Calculated properties

Q: What does HSEsol give for Pt1 W1 (P4/nmm)?
A: The bulk modulus is 320 GPa.

Task: estimate the r2SCAN result for PbZn4Te2Se3 (Cm) (on the lattice of PbCd4Te2Se3) (remark: without LO-TO splitting).
Answer: top optical phonon 184 cm⁻¹